[RPBE] fluorite CoSi2 Σ5 (310)[001] symmetric tilt grain boundary with S replacing Co, solute coverage 1.12 atoms/nm² (remark: not checked against measurements; a lower structure may exist; a lower, rearranged form isn't counted): segregation energy from the same sort of site in bulk CoSi2 (negative if bound) at the most stable site = -0.33 eV